TiMnCoRh (F-43m) by r²SCAN -> formation energy -0.54 eV per atom
Ca4AsP2 (I-42d) by r²SCAN -> field gradient Vzz (Ca) -0.88 ×10²¹ V/m², field gradient's asymmetry (Ca) 0.45, quadrupole coupling size (Ca) 0.872 MHz, highest NQR line (Ca) 0.183 MHz, field gradient Vzz (As) 4.76 ×10²¹ V/m², field gradient's asymmetry (As) 0.00
C<sub>15</sub>H<sub>8</sub>O<sub>4</sub> (P-1) by r2SCAN+rVV10 shifted to the HSE06 gap -> refractive index at long wavelengths 1.98, electronic permittivity 3.92, refractive index at 589 nm 2.14, birefringence at long wavelengths 0.713, birefringence at 589 nm 0.908, onset of direct absorption at 1 per μm 2.53 eV
MnNiAu (Cmcm) by r²SCAN -> states at the Fermi level 0.38 per eV per atom
Ca<sub>2</sub>Ir<sub>4</sub>GeSi<sub>3</sub> (P-4m2) by r²SCAN -> electrons per atom (filled shells, Ir 5d) 8.2, band centre from the Fermi level (filled shells, Ir 5d) -3.41 eV, electrons per atom (filled shells, Ge 4s) 1.4, band centre from the Fermi level (filled shells, Ge 4s) -9.65 eV, electrons per atom (filled shells, Ge 4p) 2.9, band centre from the Fermi level (filled shells, Ge 4p) -4.37 eV
LiBF<sub>4</sub>·H<sub>2</sub>O (Pnna) by r2SCAN with spin–orbit coupling -> valence spin splitting 0.00 meV, valence spin splitting coefficient α 0.00 eV Å, conduction spin splitting 0.00 meV, conduction spin splitting coefficient α 0.00 eV Å
K<sub>3</sub>Bi<sub>2</sub>NpTe<sub>6</sub> (C2/m) by r2SCAN+rVV10 -> electron density of states mass 1.3 m_e, effective density of conduction states at 300 K 3.7e+19 per cm³, distance to the next conduction band of its spin 0.17 eV, hole mass 12 m_e, hole density of states mass 7.2 m_e, effective density of valence states at 300 K 4.9e+20 per cm³
MgAu<sub>2</sub>ZnAl (P3m1) by r²SCAN -> absorption of a small sphere in water (400 to 700 nm) 11 μm²/μm³, absorption of a small sphere in water (700 to 1350 nm) 8.0 μm²/μm³
LiTl2RuCl6 (P-3m1) by HSE -> calculated band gap 1.89 eV
Na<sub>2</sub>Ag<sub>3</sub>Br<sub>8</sub> (C2/m) by r2SCAN+rVV10 -> volume 28.6 Å³ per atom
WFeGe (F-43m) by r²SCAN -> volume 14.6 Å³ per atom
Zr<sub>3</sub>Rh<sub>2</sub>Si<sub>4</sub> (C2/m) by r²SCAN -> volume 16.4 Å³ per atom